First-principles data

Task: estimate the rev-vdW-DF2 result for decomposition of adsorbed C2H5 to adsorbed CH3 and adsorbed CH2 on Al/Ru-terminated RuAl(110).
Answer: breaking C–C bond length in the transition state 2.05 Å, imaginary frequency of the transition state (magnitude, rigid slab) 556 cm⁻¹, net Bader charge on the adsorbate in the activated complex -0.61 e and zero-point vibrational energy correction to the forward reaction barrier -0.07 eV

Task: estimate the rev-vdW-DF2 result for the reaction CCHCH2CCCHCHC* → CCH2CHC* + CCHCHC* on Rh(211) precovered with 5.6 O per nm² (1.07 nm² cell) (remark: the barrier may be too high, as the path starts above the reactants' lowest state; the saddle has no imaginary mode on a rigid slab; the surface itself rearranges; the layer rearranges into a higher form than its reference, and a lower one may exist; the search may have missed a lower arrangement of the layer).
Answer: breaking C–C bond length in the transition state 1.87 Å, net Bader charge on the adsorbate in the activated complex -0.89 e and zero-point vibrational energy correction to the forward reaction barrier -0.03 eV